First-principles data

Compound; Space group; System; Method; Remark; Result
cubic Y2O3; Ia-3; interstitial B; DD-RSH-CAM; "a lower state may be missing; the host's gap may be too wide; this method missed its lab check"; "(0/-2) charge transition level above the VBM 6.10 eV; (0/-2) charge transition level below the CBM 0.98 eV"
H interstitial in amorphous Ga-Zn-O (Ga:Zn = 1:1); -; 162-atom model no. 5; DD-PBE0 + transition-state theory with r2SCAN prefactors; "a learned potential made the glass; the activation energy is too high, to judge by measurements"; "log10 defect diffusivity (cm²/s), 100 °C, EF at conduction band minimum, trapping at q = -1 -26.3; log10 defect diffusivity (cm²/s), 200 °C, EF at conduction band minimum, trapping at q = -1 -20.8; log10 defect diffusivity (cm²/s), 300 °C, EF at conduction band minimum, trapping at q = -1 -17.2; log10 defect diffusivity (cm²/s), 400 °C, EF at conduction band minimum, trapping at q = -1 -14.6"
amorphous Ga2O3; -; Ga atom (bonded to 4 O at 1.84 to 1.87 Å) (the lower in coupling of 2 such), defect-free, quenched sample 5; r2SCAN with semicore states; "such values missed their lab check; a learned potential made the glass"; nuclear quadrupole coupling constant C_Q of ⁷¹Ga -14.3 MHz
CH3(ads) on NbSi2(10-12) with Si termination and a precoverage of 15.6 Si/nm²; -; surface cell area 1.53 nm²; RPBE//rev-vdW-DF2; "the same calculation in rev-vdW-DF2 missed its lab check on clean surfaces; the surface itself rearranges; the layer rearranges into a lower form than its reference; an adsorbed state may be short-lived; the layer has a lower arrangement that the search missed; the layer is metastable"; "adsorption energy, with more negative values meaning stronger binding -2.42 eV; change in adsorption energy relative to the clean surface (positive = weaker binding) -0.39 eV"